First-principles data

* Ge<sub>3</sub>As<sub>4</sub> (P-43m, #215): DFT-PBEsol enthalpy of formation 0.02 eV per atom